DFT results

1. amorphous form of InGaZnO4, O atom (bonded to 1 In, 1 Ga and 1 Zn; 2.85 Å from the defect) at an O vacancy holding two H (charge +2; as one H on metal and a hydroxyl; the missing O was bonded to 2 In, 1 Ga and 1 Zn; nearest metals In at 2.0 Å, Zn at 2.1 Å, Ga at 2.3 Å, In at 2.8 Å and Zn at 3.2 Å): DFT-r2SCAN (remark: such values missed their lab check; a learned potential made the glass) NQCC C_Q for ¹⁷O 4.89 MHz, EFG tensor asymmetry 0.54